Computed values

Q: What does LAK on r2SCAN geometries give for a Zn atom (neighbours O at 1.91, 1.95 and 1.96 Å; nearest metal Zn at 2.84 Å; 2.03 Å from the defect) at an O vacancy (charge +1; the missing O was bonded to 1 In and 3 Zn; nearest metals Zn at 1.9 Å, Zn at 2.0 Å, Zn at 2.1 Å, In at 2.2 Å and Zn at 3.1 Å) in a-In-Zn-O (cation ratio In:Zn = 1:3) (remark: not checked against measurements; a learned potential made the glass; it may ionize in a larger cell; the isotropic part lacks core polarization; this form is never the stable one in HSE06)?
A: The contact hyperfine coupling to the Zn-67 nucleus is 52.1 MHz, the principal ⁶⁷Zn HFCC (smallest in magnitude) is 44.1 MHz, the ⁶⁷Zn hyperfine tensor eigenvalue of second-largest magnitude is 48.0 MHz and the ⁶⁷Zn hyperfine coupling Azz (largest-magnitude principal value) is 64.2 MHz.